Computed values

Rh3Cu6In2Sn (C2/m)
functional: PBEsol
longitudinal speed of sound in a polycrystal: 5.040 km/s
transverse speed of sound in a polycrystal: 2.608 km/s
elastic Debye temperature: 360.8 K